Simulation summary

| formula | system | functional | remark | reaction energy (each species adsorbed separately) [eV] |
|---|---|---|---|---|
| elementary step N2* → 2N* on Mo(110) with a B precoverage of 23.2 × 10¹⁴ atoms/cm² | 1.12 nm² cell | optB88-vdW//rev-vdW-DF2 | not checked against measurements | -2.27 |